{"formula": "NaKRbSb(101̄0) surface", "sg": "P3̄m1, no. 164", "case": "4.9 Å film", "xc": "HSE06", "calculated minimum direct band gap [eV]": 0.683}
{"formula": "AlNi₃Ta₂(101̄0) surface", "sg": "P6₃/mmc, no. 194", "case": "4.2 Å film", "xc": "EAM (force field)", "surface energy [J/m²]": 2.12}
{"formula": "ScAlN2", "sg": "P2/m", "xc": "HSE06", "calculated largest spacing between adjacent energy levels near the Fermi level [eV]": 1.916, "calculated ε(lowest unoccupied) − ε(highest occupied) [eV]": 1.916}
{"formula": "YMg₅", "sg": "P4/mmm, no. 123", "xc": "PBEsol", "remark": "doubtful", "electronic DOS in a window of about ±0.2 eV centered on the Fermi energy [states/eV per atom]": 0.566}
{"formula": "Cd₄Te₃Se", "sg": "P4̄3m, no. 215", "xc": "SevenNet-0 (machine-learned potential)", "highest Γ-point phonon frequency of the simulation cell [cm^-1]": 149.4, "CdSe–CdTe mixing energy (F4̄3m endmembers as reference) [meV/atom]": 5.541}
{"formula": "Sb2OS2", "sg": "C2/m", "xc": "PBEsol", "ΔEf [eV/atom]": -0.67}
{"formula": "Zn₁₁Ca", "sg": "I4₁/amd, no. 141", "case": "V_Zn× center (site 3 of 3), 24-atom cell", "xc": "PBEsol", "electronic DOS in a window of about ±0.4 eV centered on the Fermi energy [states/eV per atom]": 0.242}
{"formula": "CuS₂", "sg": "R3̄m, no. 166", "xc": "HISS", "electronic DOS in a window of about ±0.2 eV centered on the Fermi energy [states/eV per atom]": 0.346, "mean carrier speed at the Fermi energy [10⁵ m/s]": 7.409}
{"formula": "PbCO2Cl", "sg": "C2/m", "case": "Te substituting for Cl, 1 in 8", "xc": "HSE06", "unit cell dimension a [Å]": 6.132, "b-axis length [Å]": 6.080, "cell length c [Å]": 9.759, "avg. dopant–NN distance (15 neighbors) [Å]": 3.595, "change in cell volume per atom [%]": 4.580}
{"formula": "A-type Y2O3", "sg": "P-3m1", "case": "(10-11) surface, 11.1 Å film", "xc": "HSE06", "surface energy [J/m²]": 1.92, "expt.": "Y2O3 (cubic, Ia-3): mean surface energy 1.66 J/m² (surface enthalpy)"}
{"formula": "MgCa₃F₈", "sg": "Immm, no. 71", "xc": "PBE0", "Debye temperature from elastic constants [K]": 419.1}
{"formula": "HfMgO₃", "sg": "R3̄, no. 148", "xc": "r²SCAN", "ΔEf [eV/atom]": -3.41}
{"formula": "AgCu2", "sg": "P-3m1", "case": "(11-20) surface, 6.7 Å film", "xc": "LDA", "surface energy [J/m²]": 1.84}
{"formula": "CdIn2O4", "sg": "I41/amd", "case": "Nb substituting for In, 1 in 8", "xc": "PBEsol", "remark": "doubtful", "ΔE_sub [eV]": -1.51}
{"formula": "GaInSSe", "sg": "R3m, no. 160", "case": "Co_In center (next to 1 Ga and 3 S), 25% Co", "xc": "r2SCAN+rVV10", "remark": "doubtful: the moment doesn't fit the electron count, so bands are partly filled on this k-mesh", "cell spin magnetic moment [μ_B]": 1.75, "maximum atom-resolved spin moment [μ_B]": 1.598}
{"formula": "W2IrRh5", "sg": "Amm2", "xc": "HSE12s", "mean atomic volume [Å3/atom]": 13.8}
{"formula": "3C-SiC", "sg": "F-43m", "case": "O substituting for C, 1 in 27", "xc": "r²SCAN", "unit cell dimension a [Å]": 4.354, "avg. dopant–NN distance (4 neighbors) [Å]": 2.010, "change in cell volume per atom [%]": -0.156}
{"formula": "FrScSe2", "sg": "P63/mmc", "case": "Bi substituting for Se, 1 in 16", "xc": "PBEsol", "remark": "doubtful: the moment doesn't fit the electron count, so bands are partly filled on this k-mesh", "calculated largest spacing between adjacent energy levels near the Fermi level [eV]": 0.290, "calculated ε(lowest unoccupied) − ε(highest occupied) [eV]": 0.000}
{"formula": "KSbP₂O₈", "sg": "R3̄, no. 148", "xc": "DD-RSH-CAM", "calculated largest spacing between adjacent energy levels near the Fermi level [eV]": 8.078, "calculated ε(lowest unoccupied) − ε(highest occupied) [eV]": 8.078}
{"formula": "ZnPd₂Y₃(101̄0) surface", "sg": "P3̄m1, no. 164", "case": "4.3 Å film", "xc": "r²SCAN", "average nearest-neighbor distance [Å]": 2.815, "slab thickness between the outermost nuclei [Å]": 3.132, "shortest nearest-neighbor distance [Å]": 2.732}
{"formula": "Ga₄YbMg(112̄0) surface", "sg": "P6̄m2, no. 187", "case": "4.4 Å film", "xc": "PBEsol", "remark": "doubtful: the cells may differ in a second way, such as a distortion that only some of them made, so their differences needn't come from the stated change", "surface energy [J/m²]": 1.01}
{"formula": "Cd₃BeS₄(100) surface", "sg": "I4̄2m, no. 121", "case": "11.2 Å film", "xc": "HSE06", "calculated minimum direct band gap [eV]": 1.720}
{"formula": "Sn₃WS₅Se₃", "sg": "Cm, no. 8", "case": "Bi_S center (site 1 of 3), 1 in 10", "xc": "PBEsol", "electronic DOS in a window of about ±0.4 eV centered on the Fermi energy [states/eV per atom]": 0.261}
{"formula": "Ru₃Nb₂Ti(101̄0) surface", "sg": "P3̄m1, no. 164", "case": "3.8 Å film", "xc": "HISS", "remark": "doubtful", "electronic DOS in a window of about ±0.2 eV centered on the Fermi energy [states/eV per atom]": 0.629}